## ZrS2Br2, V_S[0] defect (site 2 of 2) in a sheet, supercell of 30 atoms
r²SCAN results
remark: doubtful
ionization energy: 6.41 eV

## In2Al3P5 (C2, #5), (100) slab, 8.9 Å slab
PBEsol+D3(BJ) results
ionization energy: 4.55 eV

## Be2Zn3Se5 (R3m, #160), (11-20) slab, 3.8 Å slab
GGA-PBEsol results
ionization energy: 6.01 eV

## CaZrV2O8 (I-4m2, #119), (100) slab, 10.5 Å slab
HSE results
ionization energy: 8.42 eV

## LiMnF4 (P21/c, #14), (110) slab, 8.5 Å slab
r²SCAN results
ionization energy: 7.01 eV

## magnesium sesquicarbide (C2/m, #12), (010) slab, 11.6 Å slab
N12 results
ionization energy: 3.93 eV

## KBaSb (F-43m), (110) surface, 11.5 Å film
MGGAC results
ionization energy: 3.23 eV

## Cs2HgSnTe4 (I-42m), (100) surface, 4.5 Å film
LDA results
ionization energy: 5.05 eV

## Rb2AgAuH6 (I4/mmm), (100) surface, 8.7 Å film
r²SCAN results
ionization energy: 4.81 eV

## Mg2Zn3S4Se (Cm, #8), (010) slab, 7.8 Å slab
OFR2 results
ionization energy: 6.08 eV

## Cd3ZnS3Te (P3m1, #156), (11-20) slab, 4.1 Å slab
HISS results
ionization energy: 6.90 eV

## MgPb2I6 (C2/m, #12), two-dimensional crystal, 2L
vdW-DF-C09 results
ionization energy: 6.18 eV

## BaCa2P2 (P-3m1), (10-11) surface, 10.8 Å film
HISS results
ionization energy: 3.66 eV

## CuZnGaSe3 (Cm, #8), (010) slab, 7.9 Å slab
HISS results
ionization energy: 6.24 eV

## In2AsSb (Pmc21, #26), (110) slab, 11.6 Å slab
HSEsol results
ionization energy: 5.10 eV

## TiSnS3Se, two-dimensional crystal
GAM results
remark: doubtful
ionization energy: 6.06 eV

## ilmenite-type magnesium metagermanate, (10-11) slab, 12.3 Å slab
r²SCAN results
ionization energy: 6.19 eV

## SnZnSeTe (P63mc, #186), two-dimensional crystal, 1-layer
r2SCAN-L results
remark: doubtful
ionization energy: 6.10 eV

## cuprite cuprous oxide, (311) slab, 5.1 Å slab
HSE results
ionization energy: 6.09 eV
measured: Cu2O (Pn-3m): ionisation energy 5.4 eV

## HgZnS2, (110)-oriented slab, thickness: approx. 8 Å, indexing: ordered cell
HSE results
ionization energy: 6.45 eV

## LiRhS2 (P-3m1), (10-10) surface, 6.2 Å film
GGA-PBEsol results
ionization energy: 5.62 eV

## Hf3Ti2Se10 (C2/m, #12), two-dimensional crystal, 2L
r2SCAN+D3(BJ) results
ionization energy: 5.63 eV

## In2BPAs2 (Imm2, #44), (100) slab, 7.6 Å slab
HSE results
ionization energy: 4.68 eV

## ScGa2N3 (Cmc21, #36), (110) slab, 9.7 Å slab
r2SCAN+D3(BJ)-ATM+SOC results
ionization energy: 4.98 eV